Simulation summary

When NbRe in Pm3̄m is calculated with r2SCAN, the net magnetic moment μ is 0.00 μ_B/atom.

We ran HSE06 on barium squarate in I4/mcm and found that its net magnetic moment μ is 0.00 μ_B/atom.

We ran r2SCAN on CsBeI₃ in R3m and found that its net magnetic moment μ is 0.00 μ_B/atom.

When NaCaYSe₃ in Imm2 is calculated with r²SCAN+rVV10, the net magnetic moment μ is 0.00 μ_B/atom.

When NaCl-type calcium monoselenide is calculated with r2SCAN, the net magnetic moment μ is 0.00 μ_B/atom.

We ran r2SCAN on Tl₂TiO₃ in P1̄ and found that its net magnetic moment μ is 0.00 μ_B/atom.

When Y₃PbN in Pm3̄m is calculated with r2SCAN, the net magnetic moment μ is 0.00 μ_B/atom.

When Nd₃Y(BO₃)₄ in Pm is calculated with r2SCAN (remark: 4f moments left out), the net magnetic moment μ is 0.00 μ_B/atom.

When Ca4GeS5 in Imm2 is calculated with HSE06, the net magnetic moment μ is 0.00 μ_B/atom.

In experiments on Mn3InN (Pm-3m), the saturation moment per atom is 0.618 μB (perovskite, ferromagnetic, per Mn atom). When cubic antiperovskite Mn₃InN is calculated with r2SCAN, the net magnetic moment μ is 0.70 μ_B/atom.

We ran r2SCAN on Zr₆BiSb in Pm3̄ and found that its net magnetic moment μ is 0.00 μ_B/atom.

We ran PBEsol on LiBi₂SbO₆ in R3 and found that its net magnetic moment μ is 0.00 μ_B/atom.

We ran r2SCAN on platinum monosilicide in P2₁3 and found that its net magnetic moment μ is 0.00 μ_B/atom.

We ran r²SCAN+rVV10 on BaHgO2 in Pnnm and found that its net magnetic moment μ is 0.00 μ_B/atom.

We ran r2SCAN on Ba₂Hg₂As in R3̄m and found that its net magnetic moment μ is 0.00 μ_B/atom.

When KMgCl3 in Pm-3m is calculated with r²SCAN+rVV10, the net magnetic moment μ is 0.00 μ_B/atom.